DFT results

DFT-PBEsol predicts that wurtzite ZnS (space group P63mc) (+0.75% biaxial strain in the (0001) plane) has a strain perpendicular to the (0001) plane of -0.462 %.
DFT-PBEsol predicts that shandite Ni3Sn2S2 (+0.75% equibiaxial strain in (0001)) has a strain perpendicular to the (0001) plane of -0.478 %.
DFT-PBEsol predicts that Cu2Al3 (space group P-3m1) (+2% equibiaxial strain in (0001)) has a strain perpendicular to the (0001) plane of -0.774 %.